Calculated properties

Q: What does DFT (LDA) give for an In2S2Se(001) slab (C2/c) (6.0 Å film)?
A: The VBM depth below vacuum is 5.87 eV.

Q: What does r²SCAN+D3(BJ) give for a free-standing 2D crystal of BiIn2SbTe6 (Pm) (1 layer) (remark: doubtful)?
A: The VBM depth below vacuum is 5.11 eV.

Task: estimate the DFT-r2SCAN result for a Cd3S2Se3Zn2(11-20) slab (R3m) (6.1 Å film).
Answer: VBM depth below vacuum 6.01 eV

Task: estimate the r²SCAN+D3(BJ) result for the (100) surface of BaMgBiH (P4/nmm) (9.4 Å film).
Answer: VBM depth below vacuum 3.43 eV

Task: estimate the HSE12s result for a Br4Cu2KLi(001) slab (I222) (12.5 Å film).
Answer: VBM depth below vacuum 6.61 eV

Q: What does DFT-r2SCAN give for a rosiaite-type MnO6Sb2(11-20) slab (10.4 Å film)?
A: The VBM depth below vacuum is 6.25 eV.

Q: What does HSE06+D3(BJ) give for a free-standing 2D crystal of Se2V (Cmce) (2 layers)?
A: The VBM depth below vacuum is 6.02 eV.

Task: estimate the DFT-HSE06 result for an AcHO2(100) slab (P2_1/m) (4.3 Å film).
Answer: VBM depth below vacuum 5.40 eV

Q: What does rMS-RPBEl give for a Cd2SeTe2Zn(100) slab (Cmc2_1) (6.6 Å film)?
A: The VBM depth below vacuum is 5.49 eV.

Q: What does DFT-r2SCAN give for a CdS2Se2Zn3(010) slab (Cm) (4.0 Å film)?
A: The VBM depth below vacuum is 6.16 eV.

Task: estimate the r²SCAN+D3(BJ) result for a free-standing 2D crystal of Bi2Sb4Se4Te5 (Cm) (2 layers) (remark: doubtful).
Answer: VBM depth below vacuum 4.83 eV

Q: What does DFT-PBEsol give for the (010) surface of NaSnF2Br (P21/m) (4.0 Å film)?
A: The VBM depth below vacuum is 6.00 eV.

Q: What does r²SCAN+D3(BJ) give for a free-standing 2D crystal of S10Sn2Ti2Zr (C2/m) (2 layers)?
A: The VBM depth below vacuum is 6.73 eV.

Task: estimate the r²SCAN+D3(BJ) result for a free-standing 2D crystal of Hf3S5Te (P31m) (4 layers) (remark: doubtful).
Answer: VBM depth below vacuum 6.00 eV

Q: What does TASK give for a Br6Cs2Mn(111) slab (Fm-3m) (12.2 Å film)?
A: The VBM depth below vacuum is 6.37 eV.

Q: What does DFT-HSE06 give for an AgGaS2(010) slab (Pna2_1) (7.9 Å film)?
A: The VBM depth below vacuum is 6.64 eV.

Q: What does DFT-r2SCAN give for a Br5K2Li3(010) slab (C2/m) (4.2 Å film)?
A: The VBM depth below vacuum is 6.90 eV.

Task: estimate the DFT-r2SCAN result for a F6Mn2Sr(010) slab (C2/m) (6.1 Å film) (remark: not the ground state).
Answer: VBM depth below vacuum 4.58 eV

Q: What does DFT-PBEsol give for an AgBr6Cs2Cu(100) slab (I4/mmm) (7.4 Å film)?
A: The VBM depth below vacuum is 6.25 eV.

Q: What does DFT-r2SCAN give for a CsSbSn(11-20) slab (P6_3mc) (4.5 Å film)?
A: The VBM depth below vacuum is 2.91 eV.

Q: What does DFT-HSE06 give for an AlGa3N6Sc2(010) slab (Cmmm) (12.8 Å film)?
A: The VBM depth below vacuum is 4.26 eV.

Q: What does DFT-PBEsol give for the (110) surface of Si2CGe (Fmm2) (4.9 Å film)?
A: The VBM depth below vacuum is 4.94 eV.

Task: estimate the r²SCAN+D3(BJ)-ATM result for a BiO6ScSr2(010) slab (P2_1/c) (5.8 Å film).
Answer: VBM depth below vacuum 5.26 eV

Q: What does rev-vdW-DF2 give for a Pb3S5Zn2(010) slab (C2/m) (6.1 Å film)?
A: The VBM depth below vacuum is 5.11 eV.